DFT results

NiB2 (space group P63/mmc, No. 194) / DFT-HSE06 / DOS within ~0.2 eV of E_F: 0.306 states/eV per atom
CoIrNb (space group P63/mmc, No. 194), uniaxially strained by +1.2% along [11-20] / DFT (LDA) / DOS within ~0.2 eV of E_F: 0.761 states/eV per atom / strain energy per atom: 2.197 meV per atom / uniaxial tensile stress (negative in compression): 4.495 GPa
Cu7Ni (space group Fm-3m, No. 225), constrained to the PdCu7 lattice / DFT-PBEsol / DOS within ~0.2 eV of E_F: 0.345 states/eV per atom / largest atomic spin magnetic moment: 0.000 μB
Ag3Te (space group Pm-3m, No. 221) / DFT-r2SCAN / DOS within ~0.2 eV of E_F: 0.205 states/eV per atom / avg. Fermi velocity v_F: 10.59 10⁵ m/s / direction-averaged Drude plasma frequency: 5.777 eV / ρ × λ (directional average): 16.98 10⁻¹⁶ Ω m²
Zn2RhCa (space group R3m, No. 160), constrained to the CaAgZn2 lattice / WC / DOS within ~0.2 eV of E_F: 0.538 states/eV per atom / avg. Fermi velocity v_F: 4.775 10⁵ m/s
La4O (space group Pm-3m, No. 221), under biaxial strain of -2.4% in the (110) plane / r2SCAN+D4 / DOS within ~0.2 eV of E_F: 1.028 states/eV per atom / strain energy per atom: 10.44 meV per atom / half-trace of the in-plane stress tensor (compression negative): -2.549 GPa
Zr3Te (space group Pm-3n, No. 223) / SCAN / DOS within ~0.2 eV of E_F: 1.207 states/eV per atom
scandium monosulphide (space group P63/mmc, No. 194) / optB88-vdW / DOS within ~0.2 eV of E_F: 0.603 states/eV per atom / avg. Fermi velocity v_F: 3.923 10⁵ m/s
Al3Rh2Mn (space group P4/mmm, No. 123) / r2SCAN+SOC / DOS within ~0.2 eV of E_F: 0.283 states/eV per atom / largest atomic spin magnetic moment: 2.965 μB / largest absolute orbital contribution to an atom's magnetic moment: 0.004 μB
AuLa2Si (space group Pmmm, No. 47) / r2SCAN+SOC / DOS within ~0.2 eV of E_F: 0.620 states/eV per atom / avg. Fermi velocity v_F: 3.849 10⁵ m/s
Cu2RhMg3 (space group P-3m1, No. 164) / HISS / DOS within ~0.2 eV of E_F: 0.317 states/eV per atom
L12 PtFe3, under biaxial strain of +1.2% in the (110) plane / DFT-HSE06 / DOS within ~0.2 eV of E_F: 0.319 states/eV per atom / spin polarization ratio near the Fermi energy: -47.67 % / largest atomic spin magnetic moment: 3.313 μB [observed: unstrained PtFe3 (Cu3Au type, Pm-3m): ordered moment 2.7 μB (for Fe, 4.2 K, atomically ordered)]
AlCuNiMo (space group F-43m, No. 216), constrained to the TiNiCuAl lattice / DFT-PBEsol / DOS within ~0.2 eV of E_F: 1.164 states/eV per atom / avg. Fermi velocity v_F: 2.162 10⁵ m/s / spin polarization ratio near the Fermi energy: 24.34 % / largest atomic spin magnetic moment: 0.493 μB
AuAlOSe (space group Cmme, No. 67) / DFT-r2SCAN / DOS within ~0.2 eV of E_F: 0.111 states/eV per atom
SnAgAu (space group P4/nmm, No. 129) / DFT-PBEsol / DOS within ~0.2 eV of E_F: 0.335 states/eV per atom / direction-averaged Drude plasma frequency: 7.535 eV / Drude plasma frequency for light polarized in the basal plane: 7.887 eV / c-axis unscreened plasma energy: 6.776 eV / ρ × λ (directional average): 10.01 10⁻¹⁶ Ω m² / in-plane ρ_0 × λ (⊥ c): 9.147 10⁻¹⁶ Ω m²
PdNiP (space group P-62m, No. 189) / DFT-HSE06 / DOS within ~0.2 eV of E_F: 0.407 states/eV per atom
TiMoRu6 (space group P4/mmm) / DFT-r2SCAN / DOS within ~0.2 eV of E_F: 1.135 states/eV per atom
CuAuPt2 (space group P4mm, No. 99) / r2SCAN+rVV10 (remark: doubtful: the average over energy may be far from the value at the Fermi level itself, and can even change the other way) / DOS within ~0.2 eV of E_F: 0.801 states/eV per atom / avg. Fermi velocity v_F: 4.408 10⁵ m/s
CuO (space group P42/mmc) / DFT-r2SCAN / DOS within ~0.2 eV of E_F: 0.541 states/eV per atom / avg. Fermi velocity v_F: 3.051 10⁵ m/s
RuWTa2 (space group F-43m, No. 216) / HSEsol / DOS within ~0.2 eV of E_F: 0.368 states/eV per atom / avg. Fermi velocity v_F: 3.290 10⁵ m/s
Pd3W (space group P63/mmc, No. 194) / DFT (LDA) / DOS within ~0.2 eV of E_F: 0.742 states/eV per atom
ordered Sn0.25Si0.25Ge0.5 (space group P3m1, No. 156), external pressure of 1.5 GPa / v2-sregTM / DOS within ~0.2 eV of E_F: 0.077 states/eV per atom
Ga4CuPt (space group P4/mmm, No. 123) / DFT-HSE06 / DOS within ~0.2 eV of E_F: 0.279 states/eV per atom
Al4W3 (space group I4/mmm, No. 139) / DFT-PBEsol / DOS within ~0.2 eV of E_F: 0.663 states/eV per atom / Voigt–Reuss–Hill shear modulus: 81.18 GPa / Hill-averaged Young's modulus: 211.1 GPa / elastic stiffness coefficient c11: 224.2 GPa / elastic stiffness coefficient c12: 169.0 GPa / elastic stiffness coefficient c13: 130.3 GPa
ordered BaFeRhSb0.5As1.5 (space group C2, No. 5) / DFT (LDA) / DOS within ~0.2 eV of E_F: 0.604 states/eV per atom
CuPtScMg (space group F-43m, No. 216) / r2SCAN+rVV10 / DOS within ~0.2 eV of E_F: 0.531 states/eV per atom / avg. Fermi velocity v_F: 6.543 10⁵ m/s
Cu3RhTi4 (space group P4mm, No. 99) / DFT (LDA) / DOS within ~0.2 eV of E_F: 0.671 states/eV per atom
Sc3As2S (space group Immm, No. 71), under biaxial strain of -2% in the (100) plane / DFT-PBEsol (remark: doubtful: the average over energy may be far from the value at the Fermi level itself, and can even change the other way) / DOS within ~0.2 eV of E_F: 0.289 states/eV per atom
In2Ni (space group I4/mcm, No. 140), constrained to the IrIn2 lattice / LDA (VWN) / DOS within ~0.2 eV of E_F: 0.480 states/eV per atom
BiInO2 (space group P63/mmc, No. 194) / v2-sregTM / DOS within ~0.2 eV of E_F: 0.141 states/eV per atom
SnCoSm3 (space group Pm-3m, No. 221) / PBEsol+SOC (remark: doubtful) / DOS within ~0.2 eV of E_F: 5.351 states/eV per atom / largest atomic spin magnetic moment: 5.428 μB / largest absolute orbital contribution to an atom's magnetic moment: 1.794 μB
CuPt2W (space group Pmmm, No. 47) / DFT-HSE06 / DOS within ~0.2 eV of E_F: 0.514 states/eV per atom / avg. Fermi velocity v_F: 5.814 10⁵ m/s / Voigt–Reuss–Hill shear modulus: 114.4 GPa / Hill-averaged Young's modulus: 300.2 GPa / Poisson's ratio (Hill): 0.312 / polycrystalline longitudinal sound velocity: 4.770 km s⁻¹